Q: What does transition-state theory on r²SCAN+rVV10 (no better than guessing on published processes) give for the initial uptake of methylsilane with no inhibitor on adsorbate-free Si(100) with dimers buckled in a p(2×2) pattern relative to a-HfO2 (OH coverage 6.7 nm⁻²) (precursor at 10 Pa) (remark: this method missed its lab check on sticking probabilities; first steps on ideal surfaces, not a film's selectivity; one patch of a glass that a learned potential made; this approach missed its lab check on selectivity; uptake on bare Si may be too low)?
A: The number of orders of magnitude by which the uptake rate on bare Si exceeds that on HfO2 at 400 °C is 3.4 and the number of orders of magnitude by which the uptake rate on bare Si exceeds that on HfO2 at 500 °C is 3.0.